We ran r²SCAN on B3 Fe1 Ni2 V1 (Pnma) and found that its formation energy is -0.35 eV per atom.
When Cs2AgVSe4 (Ibam) is calculated with r2SCAN+rVV10, the D_calc is 4.84 g/cm³, the energy above the convex hull of competing phases is 38 meV/atom and the cohesive energy (E_coh) is 3.57 eV per atom.
We ran r2SCAN+U on Fe2O3 (C2/c) and found that its shear modulus of elasticity is 60 GPa and its elastic modulus (E) is 161 GPa. When Fe2O3 (hematite, R-3c) is measured, the shear modulus is 95.2 GPa (isotropic polycrystalline average) and the Young's modulus is 200 GPa (approximate).
When TlSbTe2 (P21/c) (temperature: 300) is calculated with Boltzmann equation in PET-MAD, on a structure that the potential relaxed and DFT didn't, the directionally averaged lattice contribution to the thermal conductivity at 300 K (MLFF + BTE) is 0.29 W/(m K), the mean lattice contribution to the thermal conductivity at 300 K with all elements monoisotopic (Boltzmann equation, machine-learnt potential) is 0.29 W/(m K), the mean frequency-normalised phonon linewidth at 300 K from MLIP-based Boltzmann transport is 7.38 %, the coherence (tunnelling) conductivity normalised to total κL at 300 K (BTE, MLIP force constants) is 42.25 %, the τ_4ph⁻¹/τ_tot⁻¹ for heat-carrying phonons at T = 300 K (machine-learned potential, Boltzmann equation) is 17.6 % and the MFP below which phonons contribute 50% of κ_lat at 300 K (ML potential, BTE) is 3.6 nm. When TlSbTe2 (α-NaFeO2 type, R-3m) is measured, the thermal conductivity is 0.6 W/(m K) (lattice part).
We ran optB86b-vdW on K2 N1 (Fmmm) and found that its D_calc is 1.29 g/cm³, its energy above the convex hull of competing phases is 87 meV/atom and its density of states at the Fermi level is 0.63 per eV per atom.
We ran r²SCAN on P2 Si7 Zn1 (I-4m2) (temperature: 300, grain: 20) and found that its largest principal value of the r2SCAN BTE lattice thermal conductivity tensor at 300 K is 48.78 W/(m K), its lattice contribution to the thermal conductivity at 300 K (directional average, single isotope per element, r2SCAN + BTE) is 41.77 W/(m K), its fractional four-phonon contribution to the inverse lifetime of heat-carrying phonons at 300 K from Boltzmann transport theory at the r2SCAN level is 6.3 %, its thermal-conductivity-weighted median phonon mean free path at 300 K from r2SCAN BTE calculations is 244.3 nm, its r2SCAN-BTE κl ∥ a at 300 K is 48.78 W/(m K) and its κ_lat,b (300 K, BTE, r2SCAN) is 48.78 W/(m K).
We ran GGA-PBEsol on the (100) surface of AcMg2In (Fm-3m) (remark: perhaps lowered by a distortion) and found that its surface energy σ is 0.67 J m⁻².
We ran r²SCAN on the (211) surface plane of O8 Pb1 Pt6 (Pm-3) and found that its surface energy σ is 1.25 J m⁻².